Crystal	Space group	System	Theory	Remark	Result	experiment
CdZn$_{3}$Mg$_{2}$O$_{6}$	Cm, #8	-	LDA	doubtful: it includes the strain energy of another functional's geometry	excess enthalpy over a mechanical mixture of Cm MgZn$_{2}$O$_{3}$ and Cm MgCd$_{2}$O$_{3}$ 17.79 meV atom⁻¹	-
Rh3Co2Ni	R32	-	SevenNet-0 (machine-learned potential)	-	bulk modulus B$_{0}$ 171 GPa	-
alpha-germanium nitride	-	oxygen-for-nitrogen substitution (site 4 of 4), 1 in 16	SevenNet-l3i5+D3(BJ) (machine-learned potential)	-	ΔE$_{sub}$ -1.3 eV	-
MoSSe	Cm	As substituting for S (site 4 of 4), 1 in 8	MACE-MPA-0+D3(BJ) (machine-learned potential)	-	ΔE$_{sub}$ 1.7 eV	-
Al$_{2}$ScGaN$_{4}$	Pm, #6	-	PET-OMat-S (machine-learned potential)	-	polycrystalline shear modulus in the Voigt-Reuss-Hill approximation 85.21 GPa; Young's modulus (Voigt–Reuss–Hill average) 218.5 GPa; largest normal-mode wavenumber at the simulation cell's Brillouin-zone center 737.4 cm^-1	-
NbW2Mo	Cmm2	(010) surface, 9.0 Å film	PBEsol	-	surface formation energy 3.2 J/m^2	-
In2GaP2As	Imm2	(010) surface, 18.4 Å film	rev-vdW-DF2	-	VBM depth below vacuum 5.1 eV	-
Al$_{2}$Ga$_{3}$P$_{2}$As$_{3}$	Cm, #8	-	GFN1-xTB (tight binding)	-	average volume per atom 23 Å3/atom	-
La$_{2}$Sb$_{2}$TeS	P4/nmm, #129	-	PBE	-	unit cell dimension a 4.291 Å; lattice parameter c 18.97 Å	-
Co$_{2}$Mo$_{3}$Si$_{3}$	Cmcm, #63	-	r2SCAN	-	enthalpy of formation -0.3 eV per atom	-
SnSiS$_{4}$	P$\bar{4}$m2, #115	-	LDA	-	average volume per atom 22 Å3/atom	-
AlTaTiC	P$\bar{3}$m1, #164	-	PBE	-	average volume per atom 14 Å3/atom	-
tantalum diselenide (TaSe$_{2}$)	-	two-dimensional (2D) nanosheet	PBE	-	D(E) averaged from about 0.4 eV below to about 0.4 eV above E$_{F}$ 0.506 states/eV per atom	-
SnHfSi$_{2}$O$_{8}$	I$\bar{4}$m2, #119	bismuth-for-silicon substitution (site 2 of 2), 1 in 6	PBEsol	-	unit cell dimension a 6.588 Å; lattice parameter c 6.155 Å; mean dopant-site bond length (CN = 4) 2.049 Å; relative change in volume per atom 3.751 %	-
dihafnium sulfide (Hf$_{2}$S)	P6$_{3}$/mmc, #194	neutral sulfur vacancy, 24-atom cell	PBE	-	mean outward NN displacement Δr around the defect -0.082 Å; displacement d$_{max}$ of the most displaced host atom 0.084 Å	-
wurtzite ZnS	P63mc	(11-20) surface, 5.7 Å film	HSE06	-	VBM depth below vacuum 6.9 eV	ZnS (phase not stated): ionisation energy = 7.5 eV
Al$_{3}$AsSb$_{2}$	P3m1, #156	neutral antimony vacancy (site 4 of 4), 36-atom cell, from the pure elements	PBE	doubtful: it includes the strain energy of another functional's geometry	formation energy 2.9 eV	-
ZnMgO$_{2}$	P3m1, #156	nitrogen-for-oxygen substitution (next to 1 Mg and 3 Zn), under +2.4% of biaxial strain in the (0001) plane, 5.56% N	HSE06@PBE	doubtful	calculated largest gap near E$_{F}$ 1.819 eV	Mg0.5Zn0.5O (alloy): band gap = 4.5 eV (film)
silver subfluoride (Ag$_{2}$F)	P$\bar{3}$m1, #164	(10$\bar{1}$0) surface, 10.2 Å film	r2SCAN+D3(BJ)	doubtful: it includes the strain energy of another functional's geometry	surface formation energy 1.0 J/m^2	-
Zn$_{5}$SSe$_{3}$Te	Imm2, #44	neutral selenium vacancy (site 2 of 3), 30-atom cell, from the pure elements	r2SCAN	-	formation energy 4.0 eV	-
Ga2NP	P3m1	(11-20) surface, 5.3 Å film	PBE	-	VBM depth below vacuum 5.4 eV	-
hübnerite (manganese tungstate)	-	(001) surface, 7.5 Å film	PBE	doubtful: it includes the strain energy of another functional's geometry	surface formation energy 1.1 J/m^2	-
hafnium germanate (HfGeO$_{4}$)	Cmmm, #65	aluminum-for-germanium substitution, 1 in 4	PBE	-	calculated largest gap near E$_{F}$ 1.957 eV; calculated HOMO-LUMO gap 0.000 eV	-
wurtzite boron nitride	-	carbon-for-nitrogen substitution, 4.17% C	PBEsol0	doubtful	cell spin magnetic moment 0.495 Bohr magnetons; maximum spin magnetic moment on a single atom 0.090 Bohr magnetons	-
Al$_{5}$GaN$_{3}$As$_{3}$	P3m1, #156	mercury-for-aluminum substitution (site 5 of 5), 20% Hg	r2SCAN+rVV10	-	D(E) averaged from about 0.4 eV below to about 0.4 eV above E$_{F}$ 0.160 states/eV per atom	-
InScLi$_{2}$O$_{4}$	I$\bar{4}$m2, #119	-	r2SCAN	-	calculated lowest direct bandgap 4.103 eV	-
antimony selenide (Sb$_{2}$Se$_{3}$)	Pnma, #62	two-dimensional (2D) nanosheet, 1 layer	PBE+D3(BJ)	-	average nearest-neighbor distance 2.714 Å; distance between the outermost atomic planes 6.221 Å; unit cell dimension a 3.993 Å; length of lattice vector b 9.769 Å	-
antifluorite potassium sulfide	-	-	PBE	-	polycrystalline shear modulus in the Voigt-Reuss-Hill approximation 9.63 GPa; Young's modulus (Voigt–Reuss–Hill average) 24.59 GPa; C$_{11}$ 34.07 GPa; C$_{12}$ 10.44 GPa; C$_{44}$ 8.40 GPa; Voigt-Reuss-Hill Poisson ratio ν$_{VRH}$ 0.276	-
Na3As-type sodium antimonide	-	(0001) surface, 9.5 Å film	SCAN	doubtful: it includes the strain energy of another functional's geometry	surface formation energy 0.3 J/m^2	-
In₂GaAlAs₂P₂	P1	neutral vacant In site (VIn) (site 3 of 4), 32-atom simulation cell	PBEsol	-	mean outward NN displacement Δr around the defect -0.512 Å; displacement d$_{max}$ of the most displaced host atom 0.701 Å	-
PdK$_{2}$C$_{2}$	P$\bar{3}$m1, #164	neutral carbon vacancy, 30-atom cell	PBE	-	cell spin magnetic moment 1.999 Bohr magnetons	-
Zr$_{2}$Hf$_{2}$P$_{4}$I$_{3}$Cl	-	two-dimensional (2D) nanosheet	PBEsol	doubtful	VBM depth below vacuum 5.5 eV	-